| formula | symmetry | system | method | remark | result |
|---|---|---|---|---|---|
| Mo₃IrO₈ | R3̄, No. 148 | -0.8% biaxial strain in the (0001) plane | r2SCAN meta-GGA | - | theoretical electronic band gap 0.0 eV |
| ordered Cd₀.₅Hg₀.₅Te | Cm, No. 8 | Cm order with 56% unlike pairs | r2SCAN meta-GGA | - | E_f -0.4 eV/atom |
| WCr₇N₈ | P3m1, No. 156 | on the lattice of WMo7N8 | RPBE | doubtful | DOS within ~0.4 eV of EF 0.746 states/eV per atom |
| MgPtTiO₄ | Imma, No. 74 | - | MACE-MPA-0 (machine-learned potential) | - | bulk modulus B 100 GPa |